| Crystal | System | Method | Remark | O K-edge XAS peak cross-section (1st of 3 peaks) [Mb] | Maximum cross-section σ$_{max}$ of O K-edge absorption peak 2 of 3 [Mb] | O K-edge XAS peak height (absolute cross section, 3rd of 3 peaks) [Mb] |
|---|---|---|---|---|---|---|
| amorphous InZnO_x (In/Zn = 2/1) | O atom (neighbours In at 2.21 Å (which has 5 O), In at 2.29 Å (5 O), In at 2.31 Å (5 O), In at 2.39 Å (5 O); 1.84 Å from the defect) at an O vacancy (charge +2; the missing O was bonded to 4 In and 1 Zn; nearest metals In at 2.3 Å, In at 2.3 Å, Zn at 2.4 Å, In at 2.4 Å and In at 2.5 Å), spectral broadening 1 eV, measured ZnO peak used as the energy calibration standard | r2SCAN with a full core hole | not checked against measurements; a learned potential made the glass | 1.11 | 0.78 | 0.36 |
| Ga$_2$O$_3$ (amorphous) | O atom (neighbours Ga at 1.81 Å (which has 4 O), Ga at 1.89 Å (5 O), Ga at 2.19 Å (5 O)), defect-free quenched configuration #6, spectral broadening 1 eV, measured ZnO peak used as the energy calibration standard | r2SCAN with half a core hole | not checked against measurements; a learned potential made the glass | 0.98 | 0.83 | 0.96 |